Simulation summary

crystal & case & functional & remark & projectile depth d below the host's uppermost atom (d < 0 above it) [angstrom] \\
\hline
(100)-oriented silicon with 10.2 × 10¹⁴ chlorine atoms/cm² added to its bare p(2×2) asymmetric-dimer surface & one impact of a neutral 50 eV Ar atom, incident along the surface normal, impact point 0.1 Å from the centre of the widest gap among the topmost atoms, path 0.29 Å from Cl at 1.1 Å below the top and 0.60 Å from Si at 3.0 Å below the top, substrate at 0 K, snapshot at maximum force on the projectile & r2SCAN molecular dynamics & the slab is thin for this impact; one trajectory, not a mean & 0.01 \\